[PBEsol+D3] Cu2In in I4/mmm (remark: doubtful: it includes the strain energy of another functional's geometry): relative energy E_rel (reference: Fd-3m structure) = 52.22 meV per atom